Compound	Space group	Functional	Result
C$_{14}$H$_{11}$N$_3$O$_5$	P$\bar{1}$, no. 2	r2SCAN+rVV10	mean net atomic charge of C from Bader analysis 0.19 e; mean net atomic charge of H from Bader analysis 0.10 e; mean net atomic charge of O from Bader analysis -0.65 e; mean net atomic charge of N from Bader analysis -0.20 e
P$_5$Tm	P2$_1$/m, no. 11	DFT-r2SCAN	mean net atomic charge of Tm from Bader analysis 1.83 e; mean net atomic charge of P from Bader analysis -0.37 e
Er$_2$F$_3$LiO$_8$S$_2$	Pbcn, no. 60	DFT-r2SCAN	mean net atomic charge of Li from Bader analysis 0.93 e; mean net atomic charge of Er from Bader analysis 2.38 e; mean net atomic charge of S from Bader analysis 4.13 e; mean net atomic charge of O from Bader analysis -1.44 e; mean net atomic charge of F from Bader analysis -0.82 e
AgMg$_{11}$Sr	C2/m, no. 12	DFT-r2SCAN	mean net atomic charge of Sr from Bader analysis 1.26 e; mean net atomic charge of Ag from Bader analysis -4.56 e
HgC$_{10}$N$_2$H$_8$Br$_2$	Cmmm, no. 65	r2SCAN+rVV10	mean net atomic charge of N from Bader analysis -1.30 e; mean net atomic charge of H from Bader analysis 0.10 e; mean net atomic charge of Hg from Bader analysis 0.89 e; mean net atomic charge of C from Bader analysis 0.21 e; mean net atomic charge of Br from Bader analysis -0.59 e
Cs2TcICl5	I4mm	r2SCAN+rVV10	mean net atomic charge of Cs from Bader analysis 0.87 e; mean net atomic charge of Tc from Bader analysis 1.61 e; mean net atomic charge of I from Bader analysis -0.38 e; mean net atomic charge of Cl from Bader analysis -0.59 e
GeNa$_2$O$_4$Zn	Pc, no. 7	DFT-r2SCAN	mean net atomic charge of Na from Bader analysis 0.87 e; mean net atomic charge of Zn from Bader analysis 1.31 e; mean net atomic charge of Ge from Bader analysis 2.42 e; mean net atomic charge of O from Bader analysis -1.37 e
Cu$_2$RuY$_8$	C2/m, no. 12	DFT-r2SCAN	mean net atomic charge of Y from Bader analysis 1.10 e; mean net atomic charge of Ru from Bader analysis -3.56 e; mean net atomic charge of Cu from Bader analysis -2.62 e
Pt2Zn3	C2/m	DFT-r2SCAN	mean net atomic charge of Pt from Bader analysis -0.82 e; mean net atomic charge of Zn from Bader analysis 0.54 e
C$_5$H$_{11}$O$_6$P	P$\bar{1}$, no. 2	r2SCAN+rVV10	mean net atomic charge of C from Bader analysis 0.57 e; mean net atomic charge of H from Bader analysis 0.12 e; mean net atomic charge of P from Bader analysis 3.87 e; mean net atomic charge of O from Bader analysis -1.33 e
C$_{21}$H$_{13}$BF$_2$N$_2$S	P$\bar{1}$, no. 2	r2SCAN+rVV10	mean net atomic charge of C from Bader analysis 0.05 e; mean net atomic charge of H from Bader analysis 0.07 e; mean net atomic charge of B from Bader analysis 2.43 e; mean net atomic charge of N from Bader analysis -1.53 e; mean net atomic charge of S from Bader analysis 0.26 e; mean net atomic charge of F from Bader analysis -0.86 e
I$_4$MgMn	R$\bar{3}$m, no. 166	r2SCAN+U+rVV10	mean net atomic charge of Mg from Bader analysis 1.68 e; mean net atomic charge of Mn from Bader analysis 1.22 e; mean net atomic charge of I from Bader analysis -0.72 e
BiFeO$_4$Sr	P2$_1$/m, no. 11	r2SCAN+U	mean net atomic charge of Sr from Bader analysis 1.65 e; mean net atomic charge of Bi from Bader analysis 1.79 e; mean net atomic charge of Fe from Bader analysis 1.75 e; mean net atomic charge of O from Bader analysis -1.30 e
Au$_2$Cu$_5$Pd$_4$	C2/m, no. 12	DFT-r2SCAN	mean net atomic charge of Pd from Bader analysis -0.18 e; mean net atomic charge of Cu from Bader analysis 0.29 e; mean net atomic charge of Au from Bader analysis -0.37 e
C$_{11}$H$_{19}$NO	P2$_1$, no. 4	r2SCAN+rVV10	mean net atomic charge of C from Bader analysis 0.06 e; mean net atomic charge of H from Bader analysis 0.09 e; mean net atomic charge of O from Bader analysis -1.19 e; mean net atomic charge of N from Bader analysis -1.12 e
As$_3$Cd$_4$K	R$\bar{3}$m, no. 166	r2SCAN+rVV10	mean net atomic charge of K from Bader analysis 0.78 e; mean net atomic charge of Cd from Bader analysis 0.51 e; mean net atomic charge of As from Bader analysis -0.94 e